Calculated properties

crystal, system, functional, remark, c-axis longitudinal speed of sound under open-circuit conditions [km/s]
In-substituted wurtzite GaN (25% cation-site substitution), "fully relaxed, single Ga36In12N48 SQS", DFT-PBEsol, not checked against measurements, 7.22